{"compound": "NbRu2", "space_group": "Immm", "method": "PET-OMat-S (machine-learned potential)", "remark": "without LO-TO splitting", "ω_max(Γ) [cm⁻¹]": 197}
{"compound": "rhombohedral strontium silver arsenide Sr₂AgAs", "space_group": "R3̄m", "method": "DFT (r2SCAN)", "remark": "without LO-TO splitting", "ω_max(Γ) [cm⁻¹]": 152}
{"compound": "orthorhombic intermetallic TiIr₂", "space_group": "Cmmm", "method": "MACE-MPA-0 (machine-learned potential)", "remark": "without LO-TO splitting", "ω_max(Γ) [cm⁻¹]": 272}
{"compound": "rhombohedral In₄AlPAs₄", "space_group": "R3m", "system": "ε_[112̄0] = -3%, uniaxial", "method": "DFT (r2SCAN)", "remark": "without LO-TO splitting", "ω_max(Γ) [cm⁻¹]": 365}
{"compound": "cubic intermetallic LiMgCuSn", "space_group": "F4̄3m", "method": "DFT (LDA)", "remark": "without LO-TO splitting", "ω_max(Γ) [cm⁻¹]": 359}
{"compound": "Ga4PAs2Sb", "space_group": "Pmm2", "method": "GFN1-xTB (tight binding)", "remark": "without LO-TO splitting", "ω_max(Γ) [cm⁻¹]": 301}
{"compound": "tetragonal intermetallic La₂InCd", "space_group": "P4/mmm", "method": "hybrid DFT (HSE06)", "remark": "without LO-TO splitting", "ω_max(Γ) [cm⁻¹]": 104}
{"compound": "tetragonal intermetallic MgPtPd₂", "space_group": "P4/mmm", "system": "biaxially strained by -1% in the (001) plane", "method": "DFT (r2SCAN)", "remark": "without LO-TO splitting", "ω_max(Γ) [cm⁻¹]": 265}
{"compound": "orthorhombic intermetallic ZrPb₂", "space_group": "Cmcm", "method": "DFT (PBEsol)", "remark": "without LO-TO splitting", "ω_max(Γ) [cm⁻¹]": 159}
{"compound": "hexagonal CdZnSSe", "space_group": "P6̄m2", "method": "DFT (r2SCAN)", "remark": "without LO-TO splitting", "ω_max(Γ) [cm⁻¹]": 263}
{"compound": "tetragonal copper indium telluride CuInTe₂", "space_group": "I4̄2d", "method": "PET-OMAD-S (machine-learned potential)", "remark": "without LO-TO splitting", "ω_max(Γ) [cm⁻¹]": 182}
{"compound": "orthorhombic PSF₃", "space_group": "Pmn2₁", "system": "pressurized to 0.5 GPa", "method": "r2SCAN+D3(BJ)", "remark": "without LO-TO splitting", "ω_max(Γ) [cm⁻¹]": 954}
{"compound": "AgInSnS4", "space_group": "I-4", "method": "DFT (r2SCAN)", "remark": "without LO-TO splitting", "ω_max(Γ) [cm⁻¹]": 345}
{"compound": "BaAgAuF6", "space_group": "C2", "system": "+2.25% shear strain between [001] and [010]", "method": "SevenNet-l3i5 (machine-learned potential)", "remark": "without LO-TO splitting", "ω_max(Γ) [cm⁻¹]": 533}
{"compound": "orthorhombic calcium thorium sulfide Ca₂ThS₄", "space_group": "Cmmm", "system": "ε_[001] = -1.5%, uniaxial", "method": "DFT (r2SCAN)", "remark": "without LO-TO splitting", "ω_max(Γ) [cm⁻¹]": 288}
{"compound": "rhombohedral rubidium indium bismuth iodide Rb₂InBiI₆", "space_group": "R3̄", "system": "cell parameters taken from Cs₂InBiI₆", "method": "DFT (PBEsol)", "remark": "without LO-TO splitting", "ω_max(Γ) [cm⁻¹]": 108}
{"compound": "cubic intermetallic ScZrW₄", "space_group": "F4̄3m", "method": "DFT (r2SCAN)", "remark": "without LO-TO splitting", "ω_max(Γ) [cm⁻¹]": 251}
{"compound": "rhombohedral hafnium indium nitride Hf₂InN", "space_group": "R3̄m", "method": "DFT (PBEsol)", "remark": "without LO-TO splitting", "ω_max(Γ) [cm⁻¹]": 541}
{"compound": "Sc2HfTe4", "space_group": "Cmmm", "system": "-1% biaxial strain in the (001) plane", "method": "DFT (r2SCAN)", "remark": "without LO-TO splitting", "ω_max(Γ) [cm⁻¹]": 240}
{"compound": "monoclinic Zr₂P₂O", "space_group": "C2/m", "method": "DFT (PBEsol)", "remark": "without LO-TO splitting", "ω_max(Γ) [cm⁻¹]": 600}
{"compound": "tetragonal Hg₄S₃Te", "space_group": "P4̄m2", "method": "DFT (PBEsol)", "remark": "without LO-TO splitting", "ω_max(Γ) [cm⁻¹]": 253}
{"compound": "Ge3Ga3Sb3SeS2", "space_group": "P31m", "system": "+2% uniaxial strain along [11-20]", "method": "r2SCAN+D3(BJ)", "remark": "without LO-TO splitting", "ω_max(Γ) [cm⁻¹]": 298}
{"compound": "orthorhombic HfPdGeSi", "space_group": "Pmn2₁", "method": "DFT (r2SCAN)", "remark": "without LO-TO splitting", "ω_max(Γ) [cm⁻¹]": 362}
{"compound": "hexagonal Ti₄GaGeN₂", "space_group": "P6̄m2", "method": "PET-OMat-S (machine-learned potential)", "remark": "without LO-TO splitting", "ω_max(Γ) [cm⁻¹]": 586}